CdxTi1−xS (x = 0.75) (space group P63mc), random solid solution / r2SCAN+rVV10 / mixing enthalpy ΔH_mix: 81.3 meV atom⁻¹ / interaction parameter Ω: 0.867 eV per shared site / net spin magnetic moment per atom: 0.25 μ_B/atom / ρ: 4.34 g/cm³ / relative volume deviation from Vegard's law: 5.7 %
PdSi0.25Sn0.75 (space group Pnma), random alloy / r²SCAN / mixing enthalpy ΔH_mix: 35.6 meV atom⁻¹ / interaction parameter Ω: 0.380 eV per shared site / ρ: 9.15 g/cm³ / relative volume deviation from Vegard's law: 0.8 %
TiPt2.25Ir0.75 (space group Pm-3m), random alloy / r²SCAN / mixing enthalpy ΔH_mix: -5.6 meV atom⁻¹ / interaction parameter Ω: -0.040 eV per shared site / ρ: 17.67 g/cm³ / relative volume deviation from Vegard's law: -0.3 %
V1−xCrx (x = 0.75) (space group Im-3m), random solid solution / r²SCAN / mixing enthalpy ΔH_mix: 34.2 meV atom⁻¹ / interaction parameter Ω: 0.182 eV per shared site / ρ: 6.63 g/cm³ / relative volume deviation from Vegard's law: -0.7 %
NbxNi1−xB (x = 0.733) (space group Cmcm), random solid solution / r²SCAN / mixing enthalpy ΔH_mix: 145.8 meV atom⁻¹ / interaction parameter Ω: 1.491 eV per shared site / ρ: 7.31 g/cm³ / relative volume deviation from Vegard's law: 3.3 %
Co0.254Al0.746 (space group Fm-3m), random alloy / r²SCAN (remark: The cell didn't keep the structure that is given, since its atoms moved up to 2.0 Å from their sites and it was strained by 9%, so its values are those of a distorted form) / mixing enthalpy ΔH_mix: -179.8 meV atom⁻¹ / interaction parameter Ω: -0.949 eV per shared site / net spin magnetic moment per atom: 0.07 μ_B/atom / ρ: 4.06 g/cm³ / relative volume deviation from Vegard's law: 0.6 %
BxNi1−xAs (x = 0.933) (space group F-43m), random solid solution / r²SCAN / mixing enthalpy ΔH_mix: 38.3 meV atom⁻¹ / interaction parameter Ω: 1.232 eV per shared site / net spin magnetic moment per atom: 0.03 μ_B/atom / ρ: 5.29 g/cm³ / relative volume deviation from Vegard's law: 0.1 %
AlP1−xAsx (x = 0.892) (space group F-43m), random solid solution / r²SCAN / mixing enthalpy ΔH_mix: 1.9 meV atom⁻¹ / interaction parameter Ω: 0.040 eV per shared site / ρ: 3.57 g/cm³ / relative volume deviation from Vegard's law: -0.1 %
TixV1−xAl3 (x = 0.5) (space group I4/mmm), random solid solution / r²SCAN / mixing enthalpy ΔH_mix: 6.0 meV atom⁻¹ / interaction parameter Ω: 0.095 eV per shared site / ρ: 3.60 g/cm³ / relative volume deviation from Vegard's law: 0.0 %
FexPb1−xPt3 (x = 0.25) (space group Pm-3m), random solid solution / r²SCAN / mixing enthalpy ΔH_mix: 13.2 meV atom⁻¹ / interaction parameter Ω: 0.282 eV per shared site / ρ: 18.89 g/cm³ / relative volume deviation from Vegard's law: 0.5 %
TexSe1−xO3 (x = 0.75) (space group R-3c), random solid solution / r²SCAN / mixing enthalpy ΔH_mix: 14.6 meV atom⁻¹ / interaction parameter Ω: 0.312 eV per shared site / ρ: 6.16 g/cm³ / relative volume deviation from Vegard's law: 0.0 %
Cd0.65Zn0.35SnAs2 (space group I-42d), random alloy / r2SCAN+rVV10 / mixing enthalpy ΔH_mix: 5.6 meV atom⁻¹ / interaction parameter Ω: 0.098 eV per shared site / ρ: 5.63 g/cm³ / relative volume deviation from Vegard's law: 0.0 %
Cu3As0.875Sb0.125Se4 (space group I-42m), random alloy / r²SCAN / mixing enthalpy ΔH_mix: 0.7 meV atom⁻¹ / interaction parameter Ω: 0.050 eV per shared site / ρ: 5.66 g/cm³ / relative volume deviation from Vegard's law: 0.0 %
IrxPd1−xGe (x = 0.75) (space group Pnma), random solid solution / r²SCAN / mixing enthalpy ΔH_mix: -34.0 meV atom⁻¹ / interaction parameter Ω: -0.363 eV per shared site / ρ: 12.89 g/cm³ / relative volume deviation from Vegard's law: -0.5 %
Mn3.75Zr1.25Si3 (space group P63/mcm), random solid solution / r²SCAN / mixing enthalpy ΔH_mix: 107.8 meV atom⁻¹ / interaction parameter Ω: 0.920 eV per shared site / net spin magnetic moment per atom: 1.38 μ_B/atom / ρ: 5.70 g/cm³ / relative volume deviation from Vegard's law: 4.1 %
Nb3Te0.75Ga0.25 (space group Pm-3n), random solid solution / r²SCAN / mixing enthalpy ΔH_mix: -33.6 meV atom⁻¹ / interaction parameter Ω: -0.716 eV per shared site / ρ: 9.03 g/cm³ / relative volume deviation from Vegard's law: 0.0 %
LaTixSc1−xO3 (x = 0.25) (space group Pnma), random solid solution / r2SCAN+U / mixing enthalpy ΔH_mix: 2.4 meV atom⁻¹ / interaction parameter Ω: 0.065 eV per shared site / net spin magnetic moment per atom: 0.00 μ_B/atom / ρ: 5.88 g/cm³ / relative volume deviation from Vegard's law: 0.0 %
V1.5Mo1.5Si (space group Pm-3n), random solid solution / r²SCAN / mixing enthalpy ΔH_mix: -69.3 meV atom⁻¹ / interaction parameter Ω: -0.370 eV per shared site / net spin magnetic moment per atom: 0.00 μ_B/atom / ρ: 7.55 g/cm³ / relative volume deviation from Vegard's law: -0.1 %
Zn2V0.5P1.5O7 (space group C2/m), random alloy / r²SCAN (remark: The cell didn't keep the structure that is given, since its atoms lie 0.31 Å (rms) from their sites, so its values are those of a distorted form) / mixing enthalpy ΔH_mix: -7.3 meV atom⁻¹ / interaction parameter Ω: -0.215 eV per shared site / ρ: 4.17 g/cm³ / relative volume deviation from Vegard's law: 2.8 %
ScxCa1−xS (x = 0.5) (space group Fm-3m), random solid solution / r²SCAN / mixing enthalpy ΔH_mix: 51.8 meV atom⁻¹ / interaction parameter Ω: 0.414 eV per shared site / ρ: 3.09 g/cm³ / relative volume deviation from Vegard's law: -1.0 %
SnxZr1−xSe2 (x = 0.485) (space group P-3m1), random solid solution / r2SCAN+rVV10 / mixing enthalpy ΔH_mix: 46.2 meV atom⁻¹ / interaction parameter Ω: 0.554 eV per shared site / ρ: 5.53 g/cm³ / relative volume deviation from Vegard's law: 1.1 %
HfSiSe1−xSx (x = 0.75) (space group P4/nmm), random solid solution / r2SCAN+rVV10 / mixing enthalpy ΔH_mix: 7.4 meV atom⁻¹ / interaction parameter Ω: 0.119 eV per shared site / ρ: 8.22 g/cm³ / relative volume deviation from Vegard's law: 0.0 %
NbAs0.233P0.767 (space group I41md), random alloy / r²SCAN / mixing enthalpy ΔH_mix: 6.9 meV atom⁻¹ / interaction parameter Ω: 0.077 eV per shared site / ρ: 6.82 g/cm³ / relative volume deviation from Vegard's law: 0.0 %
CaxSr1−xSiO3 (x = 0.25) (space group P-1), random solid solution / r²SCAN / mixing enthalpy ΔH_mix: 2.9 meV atom⁻¹ / interaction parameter Ω: 0.078 eV per shared site / ρ: 3.66 g/cm³ / relative volume deviation from Vegard's law: 0.1 %